Calculated properties

crystal & space group & case & method & result \\
\hline
SnGe3Si2N8 & Pm & - & GGA-PBEsol & shortest distance from Si to its first shell of neighbours 1.702 Å; longest distance from Si to its first shell of neighbours 1.805 Å \\
antiferrodistortive SrTiO$_3$ & - & biaxially strained by -1% in the (001) plane & DFT-LDA & energy relative to the unstrained cell 2.667 meV/atom; mean in-plane stress, positive in tension -3.779 GPa \\